Simulation summary

| Compound | Space group | Theory | Result |
|---|---|---|---|
| Y2Ag5F12 | C2/m | r2SCAN shifted to the HSE06 gap | refractive index in the long-wavelength limit 1.86; electronic dielectric constant 3.47; n at 589 nm 1.98; birefringence in the long-wavelength limit 0.439; birefringence at 589 nm 0.623; direct absorption onset at α = 1 μm⁻¹ 1.97 eV |
| Ba2BiAmO6 | C2/m | r2SCAN shifted to the HSE06 gap | refractive index in the long-wavelength limit 2.80; electronic dielectric constant 7.83; n at 589 nm 3.24; birefringence in the long-wavelength limit 0.142; birefringence at 589 nm 1.821; direct absorption onset at α = 1 μm⁻¹ 1.59 eV |
| C9H14Cl6N2O4 | P21 | r2SCAN+rVV10 shifted to the HSE06 gap | refractive index in the long-wavelength limit 1.65; electronic dielectric constant 2.72; n at 589 nm 1.67; birefringence in the long-wavelength limit 0.086; birefringence at 589 nm 0.091; Abbe coefficient 54 |
| KCe2N3 | P63/mmc | r2SCAN shifted to the HSE06 gap | refractive index in the long-wavelength limit 2.67; electronic dielectric constant 7.11; n at 589 nm 2.98; birefringence in the long-wavelength limit 0.343; birefringence at 589 nm 0.453; direct absorption onset at α = 1 μm⁻¹ 2.60 eV |
| Cs3PmV2O8 | P-3m1 | r2SCAN shifted to the HSE06 gap | refractive index in the long-wavelength limit 1.84; electronic dielectric constant 3.40; n at 589 nm 1.88; birefringence in the long-wavelength limit 0.023; birefringence at 589 nm 0.023; Abbe coefficient 31 |
| BaCaZr2O6 | P4/mmm | r2SCAN shifted to the HSE06 gap | refractive index in the long-wavelength limit 2.00; electronic dielectric constant 4.01; n at 589 nm 2.04; birefringence in the long-wavelength limit 0.002; birefringence at 589 nm 0.002; Abbe coefficient 36 |
| CsCePo2 | R-3m | r2SCAN+rVV10 shifted to the HSE06 gap | refractive index in the long-wavelength limit 2.42; electronic dielectric constant 5.84; n at 589 nm 2.64; birefringence in the long-wavelength limit 0.122; birefringence at 589 nm 0.204; direct absorption onset at α = 1 μm⁻¹ 2.83 eV |
| SmMg2H7 | P41212 | r2SCAN shifted to the HSE06 gap | refractive index in the long-wavelength limit 2.32; electronic dielectric constant 5.39; n at 589 nm 2.45; birefringence in the long-wavelength limit 0.028; birefringence at 589 nm 0.033; Abbe coefficient 13 |
| Sr2SnSe4 | Ama2 | r2SCAN+rVV10 shifted to the HSE06 gap | refractive index in the long-wavelength limit 2.42; electronic dielectric constant 5.86; n at 589 nm 2.62; birefringence in the long-wavelength limit 0.082; birefringence at 589 nm 0.100; Abbe coefficient 8.2 |
| Cu2AmO2(PO4)2 | C2/m | r2SCAN shifted to the HSE06 gap | refractive index in the long-wavelength limit 1.91; electronic dielectric constant 3.63; n at 589 nm 1.99; birefringence in the long-wavelength limit 0.223; birefringence at 589 nm 0.235; direct absorption onset at α = 1 μm⁻¹ 2.82 eV |
| ordered Ga0.2Al0.8P | Imm2 | r2SCAN shifted to the HSE06 gap | refractive index in the long-wavelength limit 2.75; electronic dielectric constant 7.56; n at 589 nm 2.94; birefringence in the long-wavelength limit 0.002; birefringence at 589 nm 0.004; direct absorption onset at α = 1 μm⁻¹ 3.48 eV |
| C28H26CuN4O10 | P-1 | r2SCAN+rVV10 shifted to the HSE06 gap | refractive index in the long-wavelength limit 1.69; electronic dielectric constant 2.86; n at 589 nm 1.72; birefringence in the long-wavelength limit 0.232; birefringence at 589 nm 0.256; Abbe coefficient 32 |
| Cs4PbU3S12 | Im-3m | r2SCAN+rVV10 shifted to the HSE06 gap | refractive index in the long-wavelength limit 3.09; electronic dielectric constant 9.56; n at 589 nm 2.89; direct absorption onset at α = 1 μm⁻¹ 1.28 eV; calculated excess of the optical onset over the energy gap 0.00 eV; direct absorption onset at α = 10 μm⁻¹ 1.35 eV |
| TlAgSe | Pnma | r2SCAN shifted to the HSE06 gap | refractive index in the long-wavelength limit 3.48; electronic dielectric constant 12.1; n at 589 nm 4.49; birefringence in the long-wavelength limit 0.189; birefringence at 589 nm 0.476; direct absorption onset at α = 1 μm⁻¹ 1.44 eV |
| Ba2CdPoO6 | Fm-3m | r2SCAN shifted to the HSE06 gap | refractive index in the long-wavelength limit 2.23; electronic dielectric constant 4.95; n at 589 nm 2.34; direct absorption onset at α = 1 μm⁻¹ 1.63 eV; calculated excess of the optical onset over the energy gap 0.74 eV; direct absorption onset at α = 10 μm⁻¹ 2.89 eV |
| C13H18N8 | P-1 | r2SCAN+rVV10 shifted to the HSE06 gap | refractive index in the long-wavelength limit 1.74; electronic dielectric constant 3.04; n at 589 nm 1.78; birefringence in the long-wavelength limit 0.272; birefringence at 589 nm 0.319; Abbe coefficient 25 |